First-principles data

Crystal  System  Functional  Remark  Result
the gas-phase ligand exchange Ni(CH2CHCH2)Cp + AlCl3 → NiCpCl + Al(CH2CHCH2)Cl2  -  ωB97X-D3(BJ)  spin-contaminated  singlet TS entropy with respect to the isolated reactants (step 1 of 2, 298 K, 1 bar) -179.2 J/(mol K); ZPE contribution to ΔH‡ referenced to infinitely separated reactants (singlet channel, step 1 of 2) 1.4 kJ mol⁻¹
ligand-exchange reaction Ir(acac)(CO)2 + BH3 → IrH(CO)2 + BH2OC(CH3)(CHC(CH3)(O)) in the gas phase  acac: acetylacetonate  ωB97X-D3(BJ)  -  singlet TS entropy with respect to the isolated reactants (step 2 of 2, 298 K, 1 bar) -145.7 J/(mol K); ZPE contribution to ΔH‡ referenced to infinitely separated reactants (singlet channel, step 2 of 2) 9.6 kJ mol⁻¹
gas-phase oxygen transfer CoCp(CO) + N2O → CoOCp(CO) + N2  -  ωB97X-D3(BJ)  -  transition-state entropy at 298 K and 1 bar (relative to the separated reactants, triplet path, step 2 of 2) -140.8 J/(mol K); zero-point contribution to the transition-state enthalpy (relative to the separated reactants, triplet path, step 2 of 2) -5.3 kJ/mol
gas-phase ligand exchange MoO2Cl2 + Al(N(CH3)2)3 → MoO2(N(CH3)2)Cl + Al(N(CH3)2)2Cl  -  ωB97X-D3(BJ)  -  singlet TS entropy with respect to the isolated reactants (step 1 of 2, 298 K, 1 bar) -210.4 J/(mol K); ZPE contribution to ΔH‡ referenced to infinitely separated reactants (singlet channel, step 1 of 2) 10.4 kJ mol⁻¹
gas-phase reaction TiI4 + N2H4 → Ti(NH2NH)I3 + HI  -  ωB97X-D3(BJ)  -  singlet TS entropy with respect to the isolated reactants (step 2 of 2, 298 K, 1 bar) -153.3 J/(mol K); ZPE contribution to ΔH‡ referenced to infinitely separated reactants (singlet channel, step 2 of 2) -11.0 kJ mol⁻¹
gas-phase ligand exchange Pt(CH3)2(cod) + Si2H6 → PtH(CH3)(cod) + CH3SiH2SiH3  cod: 1,5-cyclooctadiene  ωB97X-D3(BJ)  -  singlet TS entropy with respect to the isolated reactants (step 1 of 2, 298 K, 1 bar) -186.4 J/(mol K); ZPE contribution to ΔH‡ referenced to infinitely separated reactants (singlet channel, step 1 of 2) 9.0 kJ mol⁻¹
the gas-phase ligand exchange Ni(CH2CHCH2)Cp + AlH3 → NiH(CH2CHCH2) + AlH2Cp  -  ωB97X-D3(BJ)  -  singlet TS entropy with respect to the isolated reactants (step 1 of 2, 298 K, 1 bar) -156.4 J/(mol K); ZPE contribution to ΔH‡ referenced to infinitely separated reactants (singlet channel, step 1 of 2) 6.6 kJ mol⁻¹
gas-phase reaction Ru(C2H5)Cp(CO)2 + B(OH)(OSiH3)2 → Ru(OB(OSiH3)2)Cp(CO)2 + C2H6  second reactant: a molecular model of boron's hydroxyl; surface modeled: silica  ωB97X-D3(BJ)  -  singlet TS entropy with respect to the isolated reactants (step 1 of 2, 298 K, 1 bar) -187.5 J/(mol K); ZPE contribution to ΔH‡ referenced to infinitely separated reactants (singlet channel, step 1 of 2) -9.3 kJ mol⁻¹